DFT results

When Pd₂ZnAl (P4/mmm, tetragonal) is calculated with DFT (r2SCAN), the ΔH_f is -0.74 eV atom⁻¹.

When Cs₂TeI₂Cl₄ (I4/mmm, tetragonal) is calculated with r2SCAN+rVV10, the ΔH_f is -1.38 eV atom⁻¹.

When ThHfTe₄I₄ (C2, monoclinic) is calculated with r2SCAN+rVV10, the ΔH_f is -0.95 eV atom⁻¹.

We ran DFT (r2SCAN) on Li₃Pt₂Bi₂ (P4̄m2, tetragonal) and found that its ΔH_f is -0.53 eV atom⁻¹.